Formula & Symmetry & Theory & Result \\
\hline
CaAg2 & Imma, orthorhombic & a learned potential, harmonic, on a structure that the potential relaxed and DFT didn't & lowest Γ-point optical phonon frequency from a machine-learned potential (negative if imaginary) 56 1/cm; highest Γ-point phonon frequency without LO-TO splitting (machine-learning potential) 200 1/cm; lowest phonon frequency at cell-doubling wavevectors from a machine-learning potential (negative if imaginary) 27 1/cm; wavenumber of the largest imaginary mode from a machine-learned force field (written as negative, 0 if absent) 0 1/cm; MLIP maximum phonon frequency 203 1/cm; MLIP-predicted mean phonon wavenumber 114 1/cm \\
Lu2SiI2 & R-3m, rhombohedral & a learned potential, harmonic, on a structure that the potential relaxed and DFT didn't & lowest Γ-point optical phonon frequency from a machine-learned potential (negative if imaginary) 58 1/cm; highest Γ-point phonon frequency without LO-TO splitting (machine-learning potential) 319 1/cm; lowest phonon frequency at cell-doubling wavevectors from a machine-learning potential (negative if imaginary) 11 1/cm; wavenumber of the largest imaginary mode from a machine-learned force field (written as negative, 0 if absent) 0 1/cm; MLIP maximum phonon frequency 334 1/cm; MLIP-predicted mean phonon wavenumber 131 1/cm \\
K4GeSe4 & Pnma, orthorhombic & a learned potential, harmonic, on a structure that the potential relaxed and DFT didn't & lowest Γ-point optical phonon frequency from a machine-learned potential (negative if imaginary) 31 1/cm; highest Γ-point phonon frequency without LO-TO splitting (machine-learning potential) 305 1/cm; lowest phonon frequency at cell-doubling wavevectors from a machine-learning potential (negative if imaginary) 20 1/cm; wavenumber of the largest imaginary mode from a machine-learned force field (written as negative, 0 if absent) 0 1/cm; MLIP maximum phonon frequency 307 1/cm; MLIP-predicted mean phonon wavenumber 125 1/cm \\
Sr(SH)I & Pnma & a learned potential, harmonic, on a structure that the potential relaxed and DFT didn't & lowest Γ-point optical phonon frequency from a machine-learned potential (negative if imaginary) 32 1/cm; highest Γ-point phonon frequency without LO-TO splitting (machine-learning potential) 2697 1/cm; lowest phonon frequency at cell-doubling wavevectors from a machine-learning potential (negative if imaginary) 18 1/cm; wavenumber of the largest imaginary mode from a machine-learned force field (written as negative, 0 if absent) 0 1/cm; MLIP maximum phonon frequency 2697 1/cm; MLIP-predicted mean phonon wavenumber 368 1/cm \\
La3OsSi2 & Pnma, orthorhombic & a learned potential, harmonic, on a structure that the potential relaxed and DFT didn't & lowest Γ-point optical phonon frequency from a machine-learned potential (negative if imaginary) 42 1/cm; highest Γ-point phonon frequency without LO-TO splitting (machine-learning potential) 319 1/cm; lowest phonon frequency at cell-doubling wavevectors from a machine-learning potential (negative if imaginary) 26 1/cm; wavenumber of the largest imaginary mode from a machine-learned force field (written as negative, 0 if absent) 0 1/cm; MLIP maximum phonon frequency 325 1/cm; MLIP-predicted mean phonon wavenumber 144 1/cm \\
CuNiMnO4 & P4322, tetragonal & a learned potential, harmonic, on a structure that the potential relaxed and DFT didn't & lowest Γ-point optical phonon frequency from a machine-learned potential (negative if imaginary) 94 1/cm; highest Γ-point phonon frequency without LO-TO splitting (machine-learning potential) 682 1/cm; lowest phonon frequency at cell-doubling wavevectors from a machine-learning potential (negative if imaginary) 34 1/cm; wavenumber of the largest imaginary mode from a machine-learned force field (written as negative, 0 if absent) 0 1/cm; MLIP maximum phonon frequency 682 1/cm; MLIP-predicted mean phonon wavenumber 368 1/cm \\
LaPt2Si & Cmcm & a learned potential, harmonic, on a structure that the potential relaxed and DFT didn't & lowest Γ-point optical phonon frequency from a machine-learned potential (negative if imaginary) 66 1/cm; highest Γ-point phonon frequency without LO-TO splitting (machine-learning potential) 393 1/cm; lowest phonon frequency at cell-doubling wavevectors from a machine-learning potential (negative if imaginary) 25 1/cm; wavenumber of the largest imaginary mode from a machine-learned force field (written as negative, 0 if absent) -11 1/cm; MLIP maximum phonon frequency 393 1/cm \\
hexagonal YSF & - & a learned potential, harmonic, on a structure that the potential relaxed and DFT didn't & lowest Γ-point optical phonon frequency from a machine-learned potential (negative if imaginary) -121 1/cm; highest Γ-point phonon frequency without LO-TO splitting (machine-learning potential) 509 1/cm; lowest phonon frequency at cell-doubling wavevectors from a machine-learning potential (negative if imaginary) -121 1/cm; wavenumber of the largest imaginary mode from a machine-learned force field (written as negative, 0 if absent) -121 1/cm; MLIP maximum phonon frequency 547 1/cm \\
Ta3Cu2 & I4/mmm, tetragonal & a learned potential, harmonic, on a structure that the potential relaxed and DFT didn't & lowest Γ-point optical phonon frequency from a machine-learned potential (negative if imaginary) 99 1/cm; highest Γ-point phonon frequency without LO-TO splitting (machine-learning potential) 203 1/cm; lowest phonon frequency at cell-doubling wavevectors from a machine-learning potential (negative if imaginary) 46 1/cm; wavenumber of the largest imaginary mode from a machine-learned force field (written as negative, 0 if absent) 0 1/cm; MLIP maximum phonon frequency 216 1/cm; MLIP-predicted mean phonon wavenumber 146 1/cm \\
Al2VO5 & Cmcm & a learned potential, harmonic, on a structure that the potential relaxed and DFT didn't & lowest Γ-point optical phonon frequency from a machine-learned potential (negative if imaginary) 142 1/cm; highest Γ-point phonon frequency without LO-TO splitting (machine-learning potential) 940 1/cm; lowest phonon frequency at cell-doubling wavevectors from a machine-learning potential (negative if imaginary) 85 1/cm; wavenumber of the largest imaginary mode from a machine-learned force field (written as negative, 0 if absent) 0 1/cm; MLIP maximum phonon frequency 948 1/cm; MLIP-predicted mean phonon wavenumber 465 1/cm \\
Sc3PtCu2 & P-3m1, trigonal & a learned potential, harmonic, on a structure that the potential relaxed and DFT didn't & lowest Γ-point optical phonon frequency from a machine-learned potential (negative if imaginary) 59 1/cm; highest Γ-point phonon frequency without LO-TO splitting (machine-learning potential) 259 1/cm; lowest phonon frequency at cell-doubling wavevectors from a machine-learning potential (negative if imaginary) 33 1/cm; wavenumber of the largest imaginary mode from a machine-learned force field (written as negative, 0 if absent) 0 1/cm; MLIP maximum phonon frequency 278 1/cm; MLIP-predicted mean phonon wavenumber 151 1/cm \\